Simulation summary

formula; system; functional; remark; sum of the net Bader charges of the molecule's atoms [e]; bond length (maximum over the molecule's bonds) [Å]; greatest distance moved by any atom of the glass [Å]; ΔE_strain of the amorphous host [eV]
amorphous SiO2; one H2O molecule, at one cell's bottleneck, centred 2.11 Å from the nearest atom of the undisturbed glass, closest contact H to O 1.79 Å, at the transition state; r2SCAN+rVV10; a learned potential made the glass; -0.01; 0.967; 0.32; 0.94
porous organosilicate glass (SiCOH) with two methyl groups to three Si (modelled as Si27C18O45H54); one CH4 molecule, at one cell's lowest site, centred 2.9 Å from the nearest atom of the undisturbed glass, closest contacts H to H 2.53 Å and H to H 2.57 Å, at rest; r2SCAN+rVV10; the glass is a bond-switching model; 0.00; 1.093; 0.12; 0.00